hexagonal lanthana (No. 164), Zr_La–V_O center, charge 0, spin 1/2, on the O site with 4 La at a mean 2.39 Å, about Cs symmetry, nucleus: La with 7 O at 2.36 to 2.69 Å, 5.85 Å from the atom with the most spin by r2SCAN on HSE06 geometries (remark: hardly checked against measurements for such a metal; this charge is never the stable one; the orbital term is left out, and may be large; the isotropic part lacks core polarization) -> A_iso(¹³⁹La) 6.94 MHz, anisotropic ¹³⁹La hyperfine coupling constant b (A∥ = a + 2b) 1.27 MHz
zircon (ZrSiO4), La_Zr–La_Zr center, charge -1, spin 1/2, about Cs symmetry, nucleus: La with 8 O at 2.29 to 2.53 Å, part of the defect, 2.41 Å from the atom with the most spin by PBEsol on HSE06 geometries (remark: the isotropic part lacks core polarization) -> A_iso(¹³⁹La) -25.3 MHz, anisotropic ¹³⁹La hyperfine coupling constant b (A∥ = a + 2b) 45.3 MHz
monoclinic ZrO2 (P21/c), La on Zr's site next to N on O's site, charge +1, spin 1/2, on the O site with 3 Zr at a mean 2.09 Å, about C1 symmetry, nucleus: La with 6 O at 2.24 to 2.44 Å and 1 N at 2.94 Å, part of the defect, 2.94 Å from the atom with the most spin by DD-PBE0 on HSE06 geometries (remark: the isotropic part lacks core polarization) -> A_iso(¹³⁹La) -1.63 MHz, anisotropic ¹³⁹La hyperfine coupling constant b (A∥ = a + 2b) 1.12 MHz
corundum (aluminum oxide), Ge_Al–La_Al center, charge 0, spin 1/2, about C1 symmetry, nucleus: La with 9 O at 2.14 to 2.88 Å, part of the defect, 3.31 Å from the atom with the most spin by DD-PBE0 on HSE06 geometries (remark: this charge is never the stable one; the isotropic part lacks core polarization) -> A_iso(¹³⁹La) -2.53 MHz, anisotropic ¹³⁹La hyperfine coupling constant b (A∥ = a + 2b) 0.33 MHz
ferroelectric orthorhombic hafnia, La_Hf–Zr_Hf center, charge 0, spin 1/2, about C1 symmetry, nucleus: La with 8 O at 2.29 to 2.97 Å, part of the defect, 2.32 Å from the atom with the most spin by hybrid DFT (HSE06) (remark: a lower, rearranged state exists; the electron may be partly the host's own; the isotropic part lacks core polarization) -> A_iso(¹³⁹La) 120 MHz, anisotropic ¹³⁹La hyperfine coupling constant b (A∥ = a + 2b) 50.3 MHz
hafnon (hafnium silicate), La_Hf–V_O center, charge +2, spin 1/2, about C1 symmetry, nucleus: La with 7 O at 2.28 to 2.44 Å, part of the defect, 4.83 Å from the atom with the most spin by hybrid DFT (HSE06) (remark: the defect's images may have set the spin's place; the isotropic part lacks core polarization) -> A_iso(¹³⁹La) 13.3 MHz, anisotropic ¹³⁹La hyperfine coupling constant b (A∥ = a + 2b) 8.39 MHz
ordered Hf0.5Zr0.5O2 (No. 7), La_Hf–Y_Hf center, polar orthorhombic phase, Hf and Zr in alternate (001) planes, charge -1, spin 1/2, about C1 symmetry, nucleus: La with 8 O at 2.29 to 2.98 Å, part of the defect, 2.29 Å from the atom with the most spin by r2SCAN on HSE06 geometries (remark: this charge is never the stable one; the isotropic part lacks core polarization) -> A_iso(¹³⁹La) 142 MHz, anisotropic ¹³⁹La hyperfine coupling constant b (A∥ = a + 2b) 55.5 MHz